DFT results

formula  space group  system  experimental value  functional  remark  result
Mg₂NiAg  Fm-3m  -  -  DFT (PBEsol)  -  atomic volume 15.7 Å3/atom
Y₆Ge₃Se₂S  C2/m  -  -  r2SCAN meta-GGA  -  unit-cell edge length a 7.115 Å; lattice parameter b 12.32 Å; unit cell dimension c 7.147 Å; ρ_calc 5.289 g/cm^3; mean nearest-neighbour distance 2.879 Å; lattice parameter β (conventional cell) 109.4 deg
HfZrTiTeS₅  P1  -  -  rVV10  doubtful  CBM effective mass 0.69 m_0
In₃Al₂P₂Bi₃  R3m  lattice parameters set to In₃Al₂P₂Sb₃ values  -  MACE-MPA-0 (machine-learned potential)  -  frequency of the lowest Γ-point optical mode (negative values denote imaginary frequencies) 17.65 cm-1
InAl₃As₂Sb₂  R3m  -  -  DFT-LDA  -  atomic volume 26.6 Å3/atom
RhScBr₆  C2  lattice parameters set to RhAlBr₆ values  -  HSE06+D3  without LO-TO splitting  highest Γ-point phonon frequency 290 cm-1
BaHf₂As₂  I4/mmm  -  -  PET-MAD-S 1.6 (machine-learned potential)  -  E_form -0.97 eV per atom
CaMgTl₂Cl₆  R-3  -  -  DSH  -  calculated band gap 6.52 eV
MgAu₂Al  P6₃/mmc  -  -  r2SCAN meta-GGA  -  electronic density of states near the Fermi level (within about 0.2 eV) 0.199 states/eV per atom
Rb2HgTe  Fm-3m  -  -  r2SCAN meta-GGA  -  directionally averaged hole effective mass (harmonic mean) 0.749 m_0
LaLu₃N₂Se₂F₂  Cm  (010)-plane biaxial strain: +1%, cell clamped out of plane  -  DFT (PBEsol)  without LO-TO splitting  highest Γ-point phonon frequency 585 cm-1
stannite Cu₂CdGeTe₄  -  uniaxially strained by -1.6% along [001]  -  AM05  -  atomic volume 28.1 Å3/atom
MgCdZn₂Se₄  R3m  -  -  DFT (PBEsol)  doubtful  static dielectric constant κ 9.9
nickel oxide  R-3m  uniaxially strained by -2% along [1-100]  unstrained NiO (rhombohedral, R-3m): ordered moment 2 μB (for Ni, neutron diffraction)  mBEEF  -  maximum local spin moment 1.568 Bohr magnetons; energy relative to the unstrained structure 3.533 meV atom⁻¹; uniaxial normal stress (compression negative) -4.681 GPa
Ti₄Zn₃  P6/mmm  -  -  HSE06 hybrid DFT  -  atomic volume 15.5 Å3/atom
AuPd  Pmma  lattice parameters set to AuAg values  -  PBEsol+DMFT  -  maximum PM-phase persistent d-shell moment 0.037 Bohr magnetons; maximum equal-time d-shell moment 0.631 Bohr magnetons; mass enhancement m*/m 1.069
AlInGa₄PAs₅  Pmm2  -  -  PET-MAD-S 1.6 (machine-learned potential)  -  atomic volume 23.3 Å3/atom
Sr₂IrCd  Cm  +0.75% (001) biaxial strain  -  DFT (PBEsol)  -  electronic density of states near the Fermi level (within about 0.2 eV) 0.701 states/eV per atom; mean Fermi speed 3.945 10⁵ m/s; energy relative to the unstrained structure 1.265 meV atom⁻¹; mean in-plane stress σ_∥ (positive = tensile) 0.785 GPa
VCuAl₂  P4/mmm  -  -  DFT (PBEsol)  -  θ_D^el 577.6 K
Al₂Ga₂GeSb₂Te  C2  -  -  MACE-MPA-0 (machine-learned potential)  -  atomic volume 28.6 Å3/atom
Fe2Pt3Ni  C2/m  -  -  EAM (force field)  -  atomic volume 12.8 Å3/atom
lead thiosilicate  P2₁/m  -  -  DSH  -  calculated minimum direct band gap 2.907 eV
NaScO₂  R3m  -  -  B3PW91  -  calculated band gap 6.18 eV
W2VMo  Fm-3m  -  -  DFT (PBEsol)  -  electronic density of states near the Fermi level (within about 0.2 eV) 0.464 states/eV per atom; mean Fermi speed 6.856 10⁵ m/s